Computed values

r²SCAN predicts that MoPt2Se4STe [P1] (remark: doubtful: it includes the strain energy of another functional's geometry) has an energy of formation of -0.37 eV per atom. SOGGA11 predicts that Ca4Pt2Pd [R-3m] has an energy of formation of -0.63 eV per atom. GGA-PBEsol gives substitutional ruthenium on the rhodium site (Ru_Rh) in KRhTe2 [P-3m1] (1 in 9) a substitution energy of 1.16 eV. optPBE-vdW predicts that Cd2Hg2STe3 [Cm] has an energy of formation of -0.27 eV per atom. r²SCAN gives a CaVB4(11-20) slab [P6/mmm] (9.1 Å film) a surface energy of 2.05 J/m². SevenNet-l3i5 (machine-learned potential) gives Rb2Co2NiS4 [Fmmm] (remark: doubtful: it relaxed to a cell whose proportions differ from the given one's by over 8%) a lowest optical phonon at the zone centre (negative if imaginary) of 61.79 cm⁻¹. GGA-PBEsol predicts that a Pd3Te2(0001) slab [R32] (10.6 Å film) has a density of states within about 0.2 eV of the Fermi level of 0.627 states/eV per atom. DFT-LDA predicts that a neutral sulfur vacancy (V_S) (site 1 of 2) in Pb4S2SeTe [Pm] (32-atom cell) has a computed gap between filled and empty levels of 0.106 eV. GGA-PBEsol predicts that an In2BiO5(110) slab [C2/c] (10.0 Å film) (remark: doubtful: the cells may differ in a second way, such as a distortion that only some of them made, so their differences needn't come from the stated change) has an ionization potential of 6.68 eV. GGA-PBEsol gives a neutral Zn vacancy (site 1 of 4) in YPd4Zn8 [C2/m] (26-atom cell) a density of states within about 0.4 eV of the Fermi level of 0.431 states/eV per atom. GGA-PBEsol gives a delafossite ScAgO2(11-20) slab [R-3m] (6.4 Å film) an ionization potential of 4.84 eV. HSE gives TiVAl2 [P4/mmm] a density of states within about 0.4 eV of the Fermi level of 0.452 states/eV per atom. r²SCAN gives a neutral Fe vacancy in FeCoPt2 [I4/mmm] (32-atom cell) a density of states within about 0.4 eV of the Fermi level of 0.562 states/eV per atom, a spin polarisation near the Fermi level of -44.34 %, a net spin moment of the cell of 44.7 μB and a largest spin moment on one atom of 3.397 μB. GGA-PBEsol gives the (110) surface of Zr4N [Cmce] (5.6 Å film) a surface energy of 2.23 J/m². HSE gives a Nb2Pt(101) slab [I4/mcm] (12.0 Å film) a work function of 4.34 eV. GGA-PBEsol gives substitutional gallium on the boron site (Ga_B) in ZrFe3B2 [P6/mmm] (1 in 12) a substitution energy of 1.44 eV.